crystal; system; method; remark; isotropic hyperfine parameter A_iso of ¹⁴N [MHz]; ¹⁴N anisotropic hyperfine constant b (A∥ = a + 2b) [MHz]
AlN; Be(Al)-Be(Al) complex, charge -1, spin 1/2, about Cs symmetry, nucleus: N with 1 Be at 1.84 Å and 3 Al at 1.86 Å, 2.75 Å from the atom with the most spin; r2SCAN on HSE06 geometries; in a test radical the isotropic part was over 25% off the all-electron value; 12.0; 4.15
GaN; Rhᵢ defect, charge +1, spin 1, about C3v symmetry, nucleus: N with 4 Ga at 1.92 to 2.13 Å and 1 Rh at 2.22 Å, 2.22 Å from the atom with the most spin, mean of 3 alike; r2SCAN on HSE06 geometries; in a test radical the isotropic part was over 25% off the all-electron value; 14.0; 1.84